Simulation summary

According to PBEsol ΔSCF on r2SCAN+rVV10 geometries, a C atom (in C6H18N3Sn; bonded to 3 H and N; C-N 1.48 Å; one of 5 alike) of the adsorbed product of the step O-H* + Sn(NMe2)4 → O-Sn(NMe2)3* + HNMe2 on hydroxyl-covered monoclinic HfO2(001) with a bridging OH density of 7.6 × 10¹⁴ cm⁻² (coverage 0.95 per nm²) (remark: its lab check passed, but had no case like this; the product may have lower forms) has a C 1s core-electron binding energy (CEBE) from the adsorbate-free substrate's vacuum level on a scale anchored to one measured line of 290.13 eV.

According to PBEsol (partly with r2SCAN force constants) + T-matrix and Boltzmann transport, a Ge substitutional on B in cubic boron nitride (BN) (F-43m) (charge +1, no free-carrier scattering) (remark: the same calculation in r2SCAN missed its lab check on dopants that give free carriers; the defect's scattering is probably a little low; from a small supercell, whose images affect the defect strongly) has a phonon thermal conductivity at 300 K and a defect density of 1 × 10¹⁷ cm⁻³ of 864 W m-1 K-1, a lattice component of the thermal conductivity at 300 K with 1 × 10¹⁸ defects per cm³ of 829 W m-1 K-1, a κ_lat(300 K) at a defect concentration of 1×10¹⁹ cm⁻³ of 676 W m-1 K-1, a lattice thermal conductivity κ_L (300 K, 1e20 defects/cm³) of 360 W m-1 K-1 and a 300 K lattice thermal conductivity at a defect density of 1E21 cm-3 of 111 W m-1 K-1.

At the HSE06 level, Al in place of Hf in the a-HfO2 stack between TaN(001) electrodes (8.9 Å from the electrode's outer plane at interface 2, in the amorphous HfO2, at a site bonded to 6 O, 8.0×10¹³ per cm²) (remark: one site in one model; the defect moves or rebonds away from this site) shows a defect-to-electrode electron transfer (Bader charge analysis) of -0.03, a nearest-neighbour distance of the Al atom (Al–O) of 1.81 Å and a Bader charge of the Al atom of 2.58 e.

According to RPBE on rescaled PBEsol geometries, the (40-41) surface of hexagonal elemental ruthenium (Ru) (P63/mmc) (unreconstructed, terrace ending in a close pair of planes, vicinal to (10-10), second lowest-energy edge termination in PBEsol, whose least coordinated atom is Ru with 6 neighbours) (remark: not checked against measurements) has an E_surf of 2.89 J/m2.

According to r2SCAN+rVV10, the reaction BH2* → BH* + H* (decomposition of an adsorbed fragment; the group's H moves to a surface Si atom that is three or more bonds from its site, and its B atom bonds to a surface Si atom that is two bonds from its site) at the two atoms of one dimer (Si-BH2 and Si-H) on otherwise adsorbate-free Si(001)-2×1 at +3.0% in-plane strain (2.51 nm² cell) (remark: not checked against measurements; a bare dimer is flat rather than buckled in some state; its electronic state is in doubt; on this stretched face a flat dimer may be lower; the surface rearranged as it relaxed) has an energy change of the reaction of -0.74 eV.

According to HSE06, wurtzite AlN co-doped with Mg (25% of cation sites) and Hf (25% of cation sites) (stress-free, one quasi-random Al24Mg12Hf12N48 cell) (remark: not checked against measurements) has an a lattice parameter of 3.326 Å and a unit-cell parameter c of 4.987 Å.

According to DLPNO-CCSD(T)/CBS//B3LYP-D4 plus ωB97M-V/SMD solvation, aqueous-phase Si–Cl bond breaking by F⁻ attack on a Si(SiH3)3–Cl cluster representing silicon after halogen etching (2 further explicit waters, etchant at 1 mol/L, associative path) (remark: this method missed its lab check; no saddle was found, so a constrained structure stands in for it) has a ΔG_TS2 relative to the free reactants (Si-Cl breaking, T = 25 °C) of 4.9 kJ/mol.

According to r2SCAN, interstitial O in a stack of monoclinic HfO2(010) between Mo(110) electrodes with 5.6 more O per nm² (6.4 Å from the electrode's outer plane at interface 1, in the monoclinic HfO2, 9.4×10¹³ per cm²) (remark: one site in one model; the defect moves or rebonds away from this site; includes a wider rearrangement of the stack; a lone defect's would differ; only one void was searched; not checked against measurements) has an E^f at E_F of the metal electrode, vs. O2 molecules of -2.15 eV.

According to rev-vdW-DF2//r2SCAN+rVV10, the etch step (*O)2Si(OH)2 + HF(g) + HF(g) → (*O)SiF(OH)2 + *OH + HF(g) (HF breaking the Si-O back bond, with a second HF as the proton's relay) on α-quartz SiO2(0001) with 9.7 geminal OH groups per nm² (1.44 nm² cell) (remark: r2SCAN+rVV10 missed its lab check on barriers; a higher saddle may lie on the way; a lower path may exist; the saddle covers only a later part of the step) has an activation energy from the adsorbed state of 1.80 eV and an E_TS relative to the separated reactants of 0.70 eV.

At the RPBE on rescaled r2SCAN geometries level, a free-standing 0.99 nm diameter [111] nanowire of Au (Fm-3m) (31 atoms per repeat) (remark: not checked against measurements) shows an energy per atom relative to the bulk crystal at 0 K of 0.324 eV atom⁻¹ and a surface excess energy based on nominal area at 0 K of 0.70 J/m2.

At the PBEsol on r2SCAN+rVV10 geometries level, an isolated slab with 6 metal-atom layers built from bulk ferroelectric Pca21 Hf0.5Zr0.5O2 in the (001) orientation (polar axis c, Hf and Zr in alternate planes, bare, faces named by its polarization as cut) (remark: not checked against measurements) shows a bulk energy of the parent phase with respect to monoclinic P21/c bulk of 55.8 meV per cation.

At the optB88-vdW//rev-vdW-DF2 level, the reaction BCl3* → BCl2* + Cl* on Mo(321) precovered with 23.4 B per nm² (1.11 nm² cell) (remark: the same calculation in rev-vdW-DF2 missed its lab check on clean surfaces' barriers; the layer has a lower arrangement that the search missed; the saddle has no imaginary mode on a rigid slab; the surface itself rearranges; counts from the reactant's rearranged layer) shows an apparent activation barrier, referenced to the gas-phase reactant of -0.78 eV.

According to r2SCAN+rVV10, a surface W atom (bonded to H and 10 W; level with the adsorbate-free surface's top heavy atom; one of 4 alike) beside the adsorbed product of the step H2 → H* + H* (H2 dissociates at a bond to H) on adsorbate-free W(110) (coverage 0.88 per nm²) (remark: the product may have lower forms) has a W–H bond length of 2.04 Å, a d_min(W–W) of 2.69 Å and a maximum W–W bond length of 3.17 Å.

At the PBE0-D3(BJ) level, gaseous GaCl3(C2H4) shows a permanent dipole moment of 3.97 D, an energy of the highest occupied molecular orbital of -8.92 eV, a theoretical HOMO-LUMO energy gap of 7.08 eV, a ZPVE of 150.7 kJ/mol, a S⦵(298 K) of 413 J/(mol K) and a strongest IR band position (harmonic) of 436 cm⁻¹.

At the PBEsol level, the perovskite phase of BaZrO3 ((111) film at 0% biaxial strain, space group P-1) (remark: not checked against measurements; its symmetry isn't settled) shows a minimum Γ-point optical phonon wavenumber (20-atom cell, without LO/TO splitting) of 22 cm⁻¹ and a highest optical phonon frequency at q = 0 (20-atom cell, no non-analytical correction) of 788 cm⁻¹.

At the LDA level, In/Ta co-doped tetragonal ZrO2 (P42/nmc) with 12.5% In and 12.5% Ta on the cation sites (stress-free, one quasi-random Zr24In4Ta4O64 cell) (remark: not checked against measurements) shows a shortest pseudocubic lattice parameter of 5.034 Å, a pseudocubic lattice parameter b_pc, with a_pc ≤ b_pc ≤ c_pc of 5.039 Å and a length of the longest pseudocubic cell edge of 5.158 Å.